Simulation summary

When orthorhombic Hf<sub>2</sub>TaGe<sub>4</sub>Si<sub>2</sub> (C222, no. 21) is calculated with PBE, the density of states within about 0.4 eV of the Fermi level is 0.277 states/eV per atom.

We ran LDA on monoclinic In<sub>5</sub>N<sub>2</sub>As<sub>3</sub> (Cm, no. 8) and found that its density of states within about 0.4 eV of the Fermi level is 0.158 states/eV per atom.

When the point defect S<sub>Pt</sub><sup>0</sup> (next to 3 S, 1 Se and 2 Te) in monoclinic Pt<sub>3</sub>TeS<sub>3</sub>Se<sub>2</sub> (Cm, no. 8) (27-site supercell) is calculated with PBE+D3(BJ) (remark: doubtful: the average over energy may be far from the value at the Fermi level itself, and can even change the other way), the density of states within about 0.4 eV of the Fermi level is 0.242 states/eV per atom.

When the point defect Vac<sub>Cr</sub><sup>0</sup> in tetragonal CrSi<sub>2</sub> (chromium disilicide) (I4/mmm, no. 139) (27-site supercell) is calculated with PBE, the density of states within about 0.4 eV of the Fermi level is 0.177 states/eV per atom.

When Sn substituting for Al in C15 CaAl2 (Fd-3m) (1 in 16) is calculated with PBEsol, the density of states within about 0.4 eV of the Fermi level is 0.489 states/eV per atom.

We ran AM05 on the point defect Vac<sub>Bi</sub><sup>0</sup> (8-fold site) in monoclinic SrRuBi<sub>2</sub> (C2/m, no. 12) (32-site supercell) (remark: doubtful) and found that its density of states within about 0.4 eV of the Fermi level is 0.491 states/eV per atom.

When orthorhombic NaLiAu<sub>2</sub>Ge<sub>2</sub> (Imm2, no. 44) is calculated with PBE, the density of states within about 0.4 eV of the Fermi level is 0.265 states/eV per atom.

We ran SCAN on the point defect Cl<sub>O</sub> (next to 1 Fe and 1 Nb) in tetragonal Ba<sub>2</sub>FeNbO<sub>6</sub> (BFN) (P4/mmm, no. 123) (with 16.7% chlorine) (remark: not the ground state) and found that its density of states within about 0.4 eV of the Fermi level is 0.205 states/eV per atom, its spin polarisation near the Fermi level is -64.25 %, its net spin moment of the cell is 3.904 μB and its largest spin moment on one atom is 3.689 μB.

We ran r2SCAN+D3(BJ)-ATM on the point defect Bi<sub>Ta</sub> in rhombohedral TiTaCN (R3m, no. 160) (1 of 7 replaced) and found that its density of states within about 0.4 eV of the Fermi level is 0.301 states/eV per atom.

When a neutral O vacancy in CdO (Fm-3m) (32-atom cell) is calculated with PBE, the density of states within about 0.4 eV of the Fermi level is 0.046 states/eV per atom.

When CsCl-type ScAl is calculated with PBEsol, the density of states within about 0.4 eV of the Fermi level is 0.491 states/eV per atom.

When tetragonal CaFe<sub>2</sub>PAs (I4mm, no. 107) is calculated with LDA, the density of states within about 0.4 eV of the Fermi level is 0.552 states/eV per atom.

When the point defect Li<sub>Ag</sub> in tetragonal Mg<sub>2</sub>PdAg (P4/mmm, no. 123) (1 of 8 replaced) is calculated with PBE, the density of states within about 0.4 eV of the Fermi level is 0.357 states/eV per atom.

When the point defect Vac<sub>Al</sub><sup>0</sup> (site 3 of 3) in orthorhombic NbWAl<sub>6</sub> (Cmmm, no. 65) (32-site supercell) is calculated with LDA, the density of states within about 0.4 eV of the Fermi level is 0.177 states/eV per atom.

When the point defect Se<sub>Te</sub> (site 2 of 3) in trigonal Pt<sub>4</sub>Te<sub>7</sub>S (P3, no. 143) (1 of 21 replaced) is calculated with optB88-vdW, the density of states within about 0.4 eV of the Fermi level is 0.372 states/eV per atom.

When Pt (platinum) is calculated with PBEsol, the density of states within about 0.4 eV of the Fermi level is 1.488 states/eV per atom, the shear modulus (Hill average) is 66.82 GPa, the Young's modulus (Hill average) is 186.3 GPa, the elastic constant C11 is 364.4 GPa, the elastic constant C12 is 257.0 GPa and the elastic constant C44 is 77.31 GPa. In the lab, it shows a shear modulus of 61 GPa (fcc), a Young's modulus of 168 GPa (293 K), a C11 of 346.7 GPa (cubic, single crystal), a C12 of 250.7 GPa (fcc, 298 K) and a C44 of 76.5 GPa (fcc).